First-principles data

Cd6Se5Te in R3 by PBEsol → lattice constant a 7.539 Å, lattice parameter c 21.34 Å, ρ_calc 5.678 g/cc, avg. NN distance rNN 2.650 Å, d_min(Te–first shell) 2.783 Å, maximum distance from Te to its first-shell neighbors 2.784 Å
LaYBr₃Cl₃ in P-6, +1.5% biaxial strain in the (0001) plane by PBE → lattice constant a 7.974 Å, lattice parameter c 4.146 Å, ρ_calc 4.175 g/cc, avg. NN distance rNN 2.925 Å, d_min(La–first shell) 3.035 Å, maximum distance from La to its first-shell neighbors 3.175 Å
Cu2NiSn in Amm2 by PBEsol → lattice constant a 4.252 Å, lattice parameter b 5.430 Å, lattice parameter c 9.213 Å, ρ_calc 9.507 g/cc, avg. NN distance rNN 2.564 Å, d_min(Sn–first shell) 2.633 Å
TiNbCu₄ in F-43m by LDA → lattice constant a 6.748 Å, ρ_calc 8.537 g/cc, avg. NN distance rNN 2.522 Å, d_min(Ti–first shell) 2.798 Å, maximum distance from Ti to its first-shell neighbors 2.922 Å
PbSiGe₂ in R3m by PBE → lattice constant a 4.227 Å, lattice parameter c 21.12 Å, ρ_calc 5.802 g/cc, avg. NN distance rNN 2.517 Å, d_min(Ge–first shell) 2.418 Å, maximum distance from Ge to its first-shell neighbors 2.778 Å
B2 LaZn by PBE → lattice constant a 3.763 Å, ρ_calc 6.364 g/cc, avg. NN distance rNN 3.259 Å [expt.: a = 3.76 Å (B2)]
ordered In₀.₇₅Ga₀.₂₅Se in Cm, +1.2% uniaxial strain along [010] by PBE+D3(BJ) → lattice constant a 16.56 Å, lattice parameter b 4.012 Å, lattice parameter c 6.862 Å, ρ_calc 5.367 g/cc, avg. NN distance rNN 2.589 Å, d_min(Se–first shell) 2.484 Å
TaRuCoAl in P4mm by PBEsol → lattice constant a 3.069 Å, lattice parameter c 5.791 Å, ρ_calc 11.20 g/cc, avg. NN distance rNN 2.588 Å
LaYRh₆Sn₄ in P6/mmm by PBE → lattice constant a 5.824 Å, lattice parameter c 8.222 Å, ρ_calc 9.076 g/cc, avg. NN distance rNN 2.771 Å
Al₂NP in P-6m2 by rev-vdW-DF2 → lattice constant a 3.615 Å, lattice parameter c 7.173 Å, ρ_calc 2.024 g/cc, avg. NN distance rNN 2.087 Å
CuAu-ordered Al₀.₅Ga₀.₅As by PBE → lattice constant a 4.062 Å, lattice parameter c 5.732 Å, ρ_calc 4.328 g/cc, avg. NN distance rNN 2.483 Å, d_min(Ga–first shell) 2.491 Å, maximum distance from Ga to its first-shell neighbors 2.491 Å
SnI2 in P42/mnm by PBE → lattice constant a 7.620 Å, lattice parameter c 4.707 Å, ρ_calc 4.527 g/cc, avg. NN distance rNN 3.202 Å [expt.: SnI2 (monoclinic, C2/m): density 5285 kg/m³ (298 K)]
Ir₂AgCuAl₁₂ in P3m1, at 10 GPa by r2SCAN → lattice constant a 4.238 Å, lattice parameter c 15.03 Å, ρ_calc 6.247 g/cc, avg. NN distance rNN 2.464 Å, d_min(Ir–first shell) 2.438 Å, maximum distance from Ir to its first-shell neighbors 2.844 Å
Ti3GeO8 in Pm, +2% uniaxial strain along [010] by PBEsol → lattice constant a 5.941 Å, lattice parameter b 3.801 Å, lattice parameter c 8.713 Å, ρ_calc 2.905 g/cc, avg. NN distance rNN 1.824 Å, d_min(Ge–first shell) 1.753 Å
SrPbZr₂O₆ in I-42m by PBEsol → lattice constant a 5.753 Å, lattice parameter c 8.347 Å, ρ_calc 6.892 g/cc, avg. NN distance rNN 2.191 Å, d_min(Sr–first shell) 2.579 Å, maximum distance from Sr to its first-shell neighbors 2.877 Å
Ag₇CuNi₄Sn₄ in Pm, -1% biaxial strain in the (010) plane by PBE → lattice constant a 5.752 Å, lattice parameter b 4.493 Å, lattice parameter c 10.51 Å, ρ_calc 9.472 g/cc, avg. NN distance rNN 2.684 Å, d_min(Ag–first shell) 2.672 Å